{"compound": "film of trigonal PtTe2(0001) on cubic Ir(111)", "method": "r2SCAN+rVV10", "work of separation per unit area [J m-2]": 2.04, "shortest film–substrate distance [Å]": 2.57, "CPD [eV]": -1.14}
{"compound": "a-B0.8Ti0.2O1.6–4H-SiC interface", "method": "r2SCAN with hybrid band edges", "remark": "a learned potential made the glass", "barrier height for holes going from the semiconductor to the insulator [eV]": 2.934}
{"compound": "P63/mmc Ta3AlC2(0001) on F-43m GaN(111)A", "method": "r2SCAN+rVV10", "shortest film–substrate distance [Å]": 2.07, "interface dipole potential [eV]": -0.42}
{"compound": "Fm-3m Fe3Al(110) on F-43m GaN(110)", "method": "r2SCAN+rVV10", "shortest film–substrate distance [Å]": 1.92, "interface dipole potential [eV]": 0.23}
{"compound": "rhombohedral RbTbSe2(0001) with an orthorhombic Ag3PS4(010) overlayer", "method": "r2SCAN+rVV10 with HSE06 band edges", "remark": "4f levels left out", "barrier height for holes going from the film to the substrate [eV]": -2.29, "barrier height for electrons going from the substrate to the film [eV]": -2.54}
{"compound": "β-AlIn0.25Ga0.75O3/β-AlGaO3 on β-Al0.25Ga1.75O3(−201)", "method": "a dielectric-dependent hybrid with spin–orbit coupling", "barrier height for electrons going from the first layer to the second layer [eV]": 0.181, "calculated energy gap of the first layer [eV]": 5.776, "calculated energy gap of the second layer [eV]": 6.143}
{"compound": "tetragonal CuBSe2(103) with a tetragonal Ba4As2O(101) overlayer", "method": "r2SCAN+rVV10 with HSE06 band edges", "barrier height for holes going from the film to the substrate [eV]": 0.97, "barrier height for electrons going from the substrate to the film [eV]": -0.25}
{"compound": "TaNi2–CdS(10-10) interface", "method": "r2SCAN with HSE06 band edges", "remark": "this method failed its lab check", "n-type Schottky barrier height [eV]": 0.32, "p-type Schottky barrier height [eV]": 1.84}